{"formula": "Ba2In2O5", "sg": "P4/mmm", "xc": "GGA-PBEsol", "energy of formation [eV per atom]": -2.10}
{"formula": "sodium tetraselenoantimonate (Na₃SbSe₄)", "sg": "No. 121", "xc": "WC", "remark": "doubtful: it includes the strain energy of another functional's geometry", "energy of formation [eV per atom]": -0.63}
{"formula": "Cd₅HgSSe₅", "sg": "No. 146", "xc": "WC", "energy of formation [eV per atom]": -0.49}
{"formula": "Hf2ZrN2", "sg": "R-3m", "xc": "r2SCAN meta-GGA", "energy of formation [eV per atom]": -1.62}